DFT results

GGA-PBE predicts that Co₂Ni₂Cu₃Pd (space group Pmm2, no. 25) has a DOS near EF (about ±0.4 eV) of 1.031 states/eV per atom, a spin polarization near the Fermi level of -54.50 %, a largest on-site spin moment of 1.752 μ_B and a CoNiCu₂–CoNiPd₂ mixing energy (Pmm2 endmembers as reference) of -0.256 meV/atom.

GGA-PBEsol gives an ultrathin sheet of ordered InTe₀.₅S₀.₅ (remark: doubtful) an E_vac − E_CBM of 4.12 eV.

PET-OMAD-S (machine-learned potential) gives YScIn₂N₄ (space group C2/m, no. 12) an isotropic shear modulus μ (Hill approximation) of 90.35 GPa, a Young's modulus E in the Hill approximation of 230.9 GPa, a ν_VRH of 0.278, a polycrystalline longitudinal sound velocity of 6.521 km/s, a polycrystalline transverse sound velocity of 3.618 km/s and a Debye temperature (elastic) of 515.4 K.

GGA-PBEsol gives Ag substituting for Si in GeSiO4 (space group P21/c) (1 in 6) a cell spin magnetic moment of 1 μ_B and a largest on-site spin moment of 0.362 μ_B.

GGA-PBE predicts that the (112̄0) Si₂CGe surface (space group P3m1, no. 156) (5.1 Å film) (remark: doubtful: it includes the strain energy of another functional's geometry) has an E_surf of 0.64 J/m^2.

GGA-PBEsol predicts that a neutral Cu vacancy in Cu2InScO4 (space group P-3m1) (32-atom cell) has an average outward relaxation of the first-neighbor shell around the defect of 0.090 Å and a maximum displacement of a host atom from its unrelaxed position of 0.155 Å.

GGA-PBEsol predicts that the (010) CaZrCo₄Si₄ surface (space group C2/m, no. 12) (7.6 Å film) has a WF of 4.33 eV.

PBE+D3(BJ) predicts that an ultrathin sheet of SbGaSe₂Te (space group R3m, no. 160) (1 layer) has a mean nearest-neighbour (NN) spacing of 2.763 Å, a thickness excluding van der Waals radii of 6.618 Å and a unit cell dimension a of 3.929 Å.

r²SCAN+rVV10 predicts that a neutral Pb interstitial in Ag5SnPbO6 (space group P312) (26-atom cell) has a DOS near EF (about ±0.4 eV) of 0.117 states/eV per atom.

PBE+D3 gives the (110) B1 lithium chloride surface (5.4 Å film) an E_vac − E_CBM of 1.38 eV.

GGA-PBEsol gives Pt₃Au (space group Pm3̄m, no. 221) a DOS near EF (about ±0.4 eV) of 1.072 states/eV per atom, an orientationally averaged unscreened plasma frequency of 6.911 eV and a (ρλ)_avg over directions of 6.212 10⁻¹⁶ Ω m².

DFT-LDA predicts that an ultrathin sheet of ScSbSe₂Te (space group R3m, no. 160) (1 layer) (remark: doubtful) has an E_vac − E_CBM of 5.21 eV.

GGA-PBE gives the (001) surface of Al2Si2O7 (space group C2/c) (8.8 Å film) (remark: doubtful: it includes the strain energy of another functional's geometry) an E_surf of 1.40 J/m^2.

r²SCAN gives Pb at the Al position in AlGaO₃ (space group P1̄, no. 2) (1 in 6) (remark: doubtful: it includes the strain energy of another functional's geometry) an energy of substitution of 7.74 eV.

PET-OMAD-S (machine-learned potential) gives ordered TiSi₀.₅Ge₀.₅ (space group C2/m, no. 12) a ΔHf of -0.58 eV/atom.

GGA-PBE gives the (110) zinc-blende cadmium monosulfide surface (space group F4̄3m, no. 216) (16.7 Å film) an E_vac − E_CBM of 4.62 eV. In the lab, CdS (P63mc) shows an electron affinity of 4.5 eV.

DFT-LDA predicts that Se substituting for Cl (next to 2 Zn) in MgZnCl4 (space group P-4m2) (3.12% Se) has a cell spin magnetic moment of 1 μ_B and a largest on-site spin moment of 0.793 μ_B.

revPBE predicts that the (100) AgCu₂Sn surface (space group Pmn2₁, no. 31) (6.7 Å film) has a WF of 4.33 eV.

GGA-PBEsol gives SnGeSi₄ (space group P1̄, no. 2) (remark: doubtful) an electron band mass of 0.26 mₑ.

PBEsol+D3 gives Cd3SSe2 (space group Cmc21) a directionally averaged hole effective mass (harmonic mean) of 0.204 mₑ.

GGA-PBE predicts that the (001) Y₂CdZrO₆ surface (space group P2₁/c, no. 14) (8.6 Å film) has an E_surf of 1.16 J/m^2.

GGA-PBEsol predicts that In₃Ga₄P₂As₅ (space group R3m, no. 160) has a ΔHf of -0.24 eV/atom.

GGA-PBEsol predicts that the (11-20) surface of ScInN2 (space group P3m1) (5.3 Å film) has an E_vac − E_CBM of 3.56 eV.

GGA-PBEsol gives neutral Mo on the Ta site (next to 2 Mo and 6 Ta) in TaMo (space group R3̄m, no. 166) (32-atom cell, Ta-rich) a formation energy of -0.18 eV.

MACE-MPA-0 (machine-learned potential) predicts that MgHg₃S₃O (space group P3m1, no. 156) has a ΔHf of -0.54 eV/atom.

MACE-MPA-0 (machine-learned potential) gives Er at the Ti position in TiSi₂O₆ (space group C2, no. 5) (1 in 4) an energy of substitution of 1.20 eV.

PBEsol+D3 predicts that a (10-10) film of AlAs (about 14 Å thick, with Sb for the outermost As) has an E_vac − E_CBM of 3.85 eV.

r²SCAN+D3(BJ)-ATM gives the (101) L10 PdPt surface (6.7 Å film) a DOS near EF (about ±0.2 eV) of 1.899 states/eV per atom.

GFN1-xTB (tight binding) gives Ga at the Ge position in ordered Ge₀.₁₂₅Si₀.₈₇₅ (space group Pmm2, no. 25) (1 in 4) a calculated energy gap between occupied and unoccupied states of 0.000 eV.

GGA-PBEsol predicts that the (100) surface of MoCoSi (space group Pnma) (12.1 Å film) has a calculated band gap of 0.00 eV.

GGA-PBE gives a (100)-oriented surface of TiSiO₄ (titanium orthosilicate) (space group Cmmm, no. 65) (9.4 Å film) a calculated band gap of 0.65 eV.

optB88-vdW gives the (11-20) surface of TaNbC (space group P3m1) (6.3 Å film) a DOS near EF (about ±0.2 eV) of 0.964 states/eV per atom.